First-principles data

Task: estimate the r2SCAN result for BaNi2 (P6/mmm).
Answer: density ρ 6.52 g cm⁻³, cohesion energy 3.64 eV/atom and N(EF) 0.279 per eV per atom

Q: What does the Bethe-Salpeter equation (on r²SCAN's bands, from G0W0's gap) give for LiBH4 (Pnma) (gap: G0W0)?
A: The theoretical excitation energy of the lowest bright exciton (using the G0W0 quasiparticle gap) is 8.82 eV.